Simulation summary

[SevenNet-l3i5 (machine-learned potential)] NdIrAs (I41md): ΔH_f = -1.00 eV/atom
[GW (G0W0@HSE06)] Cs2AlInC4O12 (P-1), on the lattice of Cs2AlGaC4O12: computed minimum direct energy gap = 7.566 eV
[mBEEF] rhombohedral MnAg2TeO6 (R3): electron effective mass m* = 0.55 m_e
[HSE06] tetragonal Sn4NbTa (I422), +4.5% isotropic strain within the (110) plane: computed band gap = 0.00 eV
[rev-vdW-DF2] monoclinic Bi2Sc2Sb2Te9 (Cm): mean atomic volume = 32.8 Å³ per atom
[PBEsol] rhombohedral ZnRu4Ta3 (R-3m), fixed V3Ru4Zn cell: compression modulus = 452 GPa
[rVV10] triclinic Ge8H24N6NiO4 (P-1): Voigt–Reuss–Hill shear modulus = 4.65 GPa, Hill-averaged Young's modulus = 12.19 GPa, largest on-site spin moment = 1.467 μ_B, polycrystalline Poisson's ratio ν (Hill average) = 0.311
[LDA] monoclinic TlGeTe3 (P21/m): computed band gap = 0.00 eV
[HSE06] NpBr4 (I41/amd), +1.5% biaxial strain in the (100) plane: largest on-site spin moment = 3.187 μ_B
[PET-OMat-S (machine-learned potential)] hexagonal Al3Au2IrHf3 (P-62m): mean atomic volume = 18.0 Å³ per atom
[HSE06] cubic IrRuTaMg (F-43m): computed band gap = 0.43 eV
[r2SCAN+D3(BJ)] orthorhombic Ta6Te3S (Amm2), at p = 2 GPa: maximum first-shell bond length around tantalum = 3.402 Å, volumetric strain = -3.188 %
[LDA] monoclinic In4Se3S2 (C2/m) (remark: doubtful: it includes the strain energy of another functional's geometry): ΔH_f = -0.52 eV/atom
[r2SCAN] W2MoSiC4 (P3m1), P3m1 order with 40% unlike pairs: N(E) within ~0.4 eV of E_F = 0.537 states/eV per atom, energy difference ΔE with respect to the P3m1 arrangement having 20% dissimilar-atom pairs = 2.342 meV per atom
[HSE06] orthorhombic AlGaIn2N4 (Imm2), +2% biaxial (001) strain at constant perpendicular cell length: computed minimum direct energy gap = 1.542 eV, strain energy E_s = 10.15 meV per atom, mean in-plane stress (negative in compression) = 6.115 GPa
[PBEsol] tetragonal GaRu3Cr2 (P4/mmm): orbital magnetic moment of the most magnetic element = 0.018 μ_B, polycrystalline Poisson's ratio ν (Hill average) = 0.308, aggregate compressional wave velocity V_P = 6.175 km/s, speed of sound (shear waves, polycrystal) = 3.255 km/s, Debye temperature Θ_D from the average sound velocity = 462.1 K